Calculated properties

compound & symmetry & case & theory & remark & result \\
\hline
Zn₂GeSiN₄ & I-42m & conduction-band electrons & r2SCAN+SOC & - & Seebeck coefficient at 600 K (doping 1e+18 per cm³) -415 μV/K; Seebeck coefficient at 600 K (doping 1e+19 per cm³) -224 μV/K; Seebeck coefficient at 600 K (doping 1e+20 per cm³) -77 μV/K \\
MgKP₃O₉ & P-6c2 & conduction-band electrons & r2SCAN+SOC & - & Seebeck coefficient at 600 K (doping 1e+18 per cm³) -500 μV/K; Seebeck coefficient at 600 K (doping 1e+19 per cm³) -304 μV/K; Seebeck coefficient at 600 K (doping 1e+20 per cm³) -130 μV/K \\
UO₂F₂ & R-3m & conduction-band electrons & HSE06+SOC & The electrons are so heavy that they may hop rather than move in bands, which the calculation assumes & Seebeck coefficient at 600 K (doping 1e+18 per cm³) -891 μV/K; Seebeck coefficient at 600 K (doping 1e+19 per cm³) -692 μV/K; Seebeck coefficient at 600 K (doping 1e+20 per cm³) -494 μV/K; Seebeck coefficient at 600 K (doping 1e+21 per cm³) -294 μV/K \\
rock-salt CsI & - & hole carriers & HSE06+SOC & - & Seebeck coefficient at 600 K (doping 1e+18 per cm³) 771 μV/K; Seebeck coefficient at 600 K (doping 1e+19 per cm³) 572 μV/K; Seebeck coefficient at 600 K (doping 1e+20 per cm³) 375 μV/K; Seebeck coefficient at 600 K (doping 1e+21 per cm³) 185 μV/K \\